DFT results

CaFe2O4-type MgAl2O4
functional: r2SCAN meta-GGA
κph,a (300 K, r2SCAN BTE): 5.95 W/(m K)
lattice contribution to the thermal conductivity along b at room temperature (Boltzmann transport, r2SCAN meta-GGA): 16.11 W/(m K)
κph ∥ c (300 K, BTE, r2SCAN): 6.24 W/(m K)
MFP below which phonons contribute 50% of κ_lat at room temperature (r²SCAN, BTE): 10.2 nm
direction-averaged phonon thermal conductivity of the isotopically pure crystal at room temperature from the Boltzmann transport equation with r2SCAN: 9.53 W/(m K)
four-phonon (4ph) share of scattering among the phonons responsible for heat transport at room temperature from the Peierls–Boltzmann equation in r2SCAN: 11.6 %
observed: MgAl2O4 (spinel, Fd-3m): thermal conductivity = 14.6 W/(m K) (298 K), thermal conductivity = 0.15 W/(cm K) (single crystal, 298 K)

KZnScTe3 (Cmcm)
functional: r2SCAN meta-GGA
κph,a (300 K, r2SCAN BTE): 2.25 W/(m K)
lattice contribution to the thermal conductivity along b at room temperature (Boltzmann transport, r2SCAN meta-GGA): 0.41 W/(m K)
κph ∥ c (300 K, BTE, r2SCAN): 1.26 W/(m K)
MFP below which phonons contribute 50% of κ_lat at room temperature (r²SCAN, BTE): 11.0 nm
direction-averaged phonon thermal conductivity of the isotopically pure crystal at room temperature from the Boltzmann transport equation with r2SCAN: 1.32 W/(m K)
four-phonon (4ph) share of scattering among the phonons responsible for heat transport at room temperature from the Peierls–Boltzmann equation in r2SCAN: 14.7 %

CaAl2SiN4 (I-42m)
functional: r2SCAN meta-GGA
κph,a (300 K, r2SCAN BTE): 43.43 W/(m K)
lattice contribution to the thermal conductivity along b at room temperature (Boltzmann transport, r2SCAN meta-GGA): 43.43 W/(m K)
κph ∥ c (300 K, BTE, r2SCAN): 31.19 W/(m K)
MFP below which phonons contribute 50% of κ_lat at room temperature (r²SCAN, BTE): 100.2 nm
direction-averaged phonon thermal conductivity of the isotopically pure crystal at room temperature from the Boltzmann transport equation with r2SCAN: 40.03 W/(m K)
four-phonon (4ph) share of scattering among the phonons responsible for heat transport at room temperature from the Peierls–Boltzmann equation in r2SCAN: 6.8 %

AgZn2InS4 (I-42m)
functional: r2SCAN meta-GGA
κph,a (300 K, r2SCAN BTE): 3.60 W/(m K)
lattice contribution to the thermal conductivity along b at room temperature (Boltzmann transport, r2SCAN meta-GGA): 3.60 W/(m K)
κph ∥ c (300 K, BTE, r2SCAN): 3.47 W/(m K)
MFP below which phonons contribute 50% of κ_lat at room temperature (r²SCAN, BTE): 49.9 nm
direction-averaged phonon thermal conductivity of the isotopically pure crystal at room temperature from the Boltzmann transport equation with r2SCAN: 3.60 W/(m K)
four-phonon (4ph) share of scattering among the phonons responsible for heat transport at room temperature from the Peierls–Boltzmann equation in r2SCAN: 28.5 %